DFT results

Crystal & Case & Functional & Remark & Result \\
\hline
bare zinc-blende ZnS(110) & C atom (bonded to 3 H and O) of intact adsorbed MeOH, adsorbate coverage of 0.82 per nm² & r2SCAN on r2SCAN+rVV10 geometries & - & ground-state Bader charge of C 0.52 e; net Bader charge of the core-ionized carbon atom, core-hole charge included -0.59 e; screening electrons gained by the adsorbate with the core hole (Bader count, which overstates charge transfer) 0.15 \\
InGaZnO$_4$ (amorphous) & O atom (bonded to 1 In, 1 Ga and 2 Zn; 3.23 Å from the defect) at an O vacancy with one H 2.6 Å away (charge -1; as H on metal; the missing O was bonded to 1 In, 1 Ga and 1 Zn; the metals nearest to the vacant site are In at 1.5 Å, Ga at 1.6 Å, Ga at 2.6 Å, Ga at 3.5 Å and Ga at 3.6 Å) & r²SCAN & not checked against measurements; a learned potential made the glass; the structure isn't a minimum in HSE06; metals trap two of the electrons, and in HSE06 such forms are almost never as stable as charge +1; without the cell's charged background, about 0.2 eV higher per unit of positive charge; with the core hole its sign may differ & initial-state O 1s core-level shift (CLS) from the mean O binding energy in the defect-free film 0.57 eV; O 1s binding energy shift in the initial-state approximation, relative to the same atom without the defect -0.18 eV \\
elementary step cyclo[CH(O)CHCHCH$_2$CHCH]* + O* -> cyclo[CH(O)CHCHCHCHCH]* + OH* on the Rh(100) surface & - & harmonic transition-state theory on RPBE//rev-vdW-DF2 & - & log10 of the forward rate constant in site⁻¹ s⁻¹ at 200 °C and unit coverages 3.5; log10 of the forward rate constant in site⁻¹ s⁻¹ at 300 °C and unit coverages 5.1; log10 of the forward rate constant in site⁻¹ s⁻¹ at 400 °C and unit coverages 6.2 \\
bare monoclinic-phase HfO$_2$ (001) substrate & surface O atom (bonded to 2 Hf, and to N of the adsorbate; 0.3 Å below the adsorbate-free surface's top heavy atom) beside intact adsorbed N2O, adsorbate coverage of 0.95 per nm² & r2SCAN on r2SCAN+rVV10 geometries & the surface is metastable, as it has a lower form & ground-state Bader charge of O -0.82 e; net Bader charge of the core-ionized oxygen atom, core-hole charge included -0.50 e \\